Computed values

When a Si atom (in C4H12NO3Si; bonded to 2 H and N, and to O of the surface) of the adsorbed product of the step O-SiH2(NEt2)* + O3 → O-SiH2(NEtCHMe-OOOH)* (earlier: SiH2(NEt2)2 binds at O-H and loses NEt2 as HNEt2) on α-cristobalite SiO2(101) with 4.9 single silanols per nm² (coverage 0.61 per nm²) is calculated with PBEsol ΔSCF on r2SCAN+rVV10 geometries (remark: its lab check passed, but had no case like this; the product may have lower forms), the Si 2p3/2 core-level binding energy (CLBE, from the surface's pre-adsorption vacuum level, aligned to one measured peak) is 107.14 eV and the Si 2p3/2 BE shift from the substrate signal is -1.27 eV.
When a surface Si atom (bonded to 2 Si and Ge, and to F of the adsorbate; 0.5 Å below the adsorbate-free surface's top heavy atom) beside reacted SF6 (split into F3S (on Ge), F (on Ge) and 2 × F (on Si)) on p(2×2) asymmetric-dimer phase of clean Si₀.₅Ge₀.₅(100) (surface coverage 0.82 nm⁻²) is calculated with PBEsol ΔSCF on r2SCAN+rVV10 geometries (remark: its lab check passed, but had no case like this; one random arrangement of the alloy; other products may be lower), the Si 2p3/2 core-level binding energy (CLBE, from the surface's pre-adsorption vacuum level, aligned to one measured peak) is 105.23 eV and the Si 2p3/2 BE shift from the substrate signal is 0.94 eV.